Simulation summary

When iridium substituting for tantalum in orthorhombic Ta<sub>3</sub>N<sub>5</sub> (8f site, 6-fold N coordination, ⟨d⟩ = 2.09 Å) is calculated with r2SCAN with HSE06 band edges (remark: a charge may not be stable; such peaks were too low in GaN), the photoluminescence peak energy for radiative recombination of a conduction-band electron with the defect in charge state 0 is 0.72 eV.

We ran r2SCAN+rVV10 with HSE06 band edges on interstitial Ru in Bi3SbTe6 (space group R-3m) (an ordered alloy) (remark: a lower state may be missing; a charge may not be stable; such peaks were too low in GaN; this method missed its lab check on levels) and found that its E<sub>em</sub> (radiative h⁺ capture, initial charge +1) is 0.29 eV.

When iron substituting for indium in tetragonal Al1 In1 P2 (space group P-4m2, #115) is calculated with r2SCAN with HSE06 band edges (remark: such peaks were too low in GaN; this method missed its lab check on levels), the photoluminescence peak energy for radiative recombination of a conduction-band electron with the defect in charge state 0 is 0.99 eV.

We ran r2SCAN with HSE06 band edges on platinum substituting for boron in monoclinic Al7 B1 N8 (space group Cm, #8) (ordered phase of the alloy) (remark: such peaks were too low in GaN) and found that its photoluminescence peak energy for radiative recombination of a conduction-band electron with the defect in charge state 0 is 1.96 eV.

We ran r2SCAN with HSE06 band edges on platinum at an interstitial site in hexagonal GeO<sub>2</sub> (remark: a lower state may be missing; an unsure finite-size correction; a charge may not be stable; such peaks were too low in GaN) and found that its E<sub>em</sub> (radiative h⁺ capture, initial charge +1) is 0.98 eV.

When niobium substituting for lead in rhombohedral O6 Pb2 Ti1 Zr1 (space group R3m, #160) (substitutional site 3a, coordination number 9 with O ligands, mean bond length at the site 2.77 Å) is calculated with r2SCAN with HSE06 band edges (remark: a lower state may be missing; such peaks were too low in GaN), the E<sub>em</sub> (radiative h⁺ capture, initial charge +2) is 1.48 eV.

When copper substituting for zinc in cubic Mg1 Se4 Zn3 (space group P-43m, #215) (ordered phase of the alloy) is calculated with r2SCAN with HSE06 band edges (remark: such peaks were too low in GaN; this method missed its lab check on levels), the photoluminescence peak energy for radiative recombination of a conduction-band electron with the defect in charge state 0 is 1.43 eV.

We ran r2SCAN+rVV10 with HSE06 band edges on ruthenium substituting for aluminum in tetragonal Al2 As1 Sb1 (space group P-4m2, #115) (ordered phase of the alloy) (remark: such peaks were too low in GaN) and found that its photoluminescence peak energy for radiative recombination of a conduction-band electron with the defect in charge state +1 is 0.62 eV.

We ran r2SCAN+rVV10 with HSE06 band edges on tin substituting for selenium in triclinic Ge4 S1 Se3 (space group P-1, #2) (ordered-alloy cell, site 2i, Ge coordination number 3, mean interatomic distance to these Ge atoms 2.57 Å) (remark: a charge may not be stable; a lower state may be missing; such peaks were too low in GaN) and found that its E<sub>em</sub> (radiative h⁺ capture, initial charge -1) is 0.57 eV.

We ran r2SCAN+rVV10 with HSE06 band edges on interstitial P in rhombohedral Bi2Te3 (space group R-3m) (remark: a lower state may be missing; such peaks were too low in GaN; this method missed its lab check on levels) and found that its E<sub>em</sub> (radiative h⁺ capture, initial charge -1) is 0.33 eV.

We ran r2SCAN with HSE06 band edges on bismuth substituting for aluminum in cubic Al3 Ga1 P4 (space group P-43m, #215) (ordered phase of the alloy) (remark: such peaks were too low in GaN) and found that its E<sub>em</sub> (radiative h⁺ capture, initial charge 0) is 1.17 eV.

When Re on In's site in In3AlAs4 (space group P-43m) (an ordered alloy) is calculated with r2SCAN+rVV10 with HSE06 band edges (remark: such peaks were too low in GaN), the E<sub>em</sub> (radiative h⁺ capture, initial charge 0) is 0.51 eV.